Computed values

WNi2Ag in P4/mmm
functional: HSE06
calculated band gap: 0.00 eV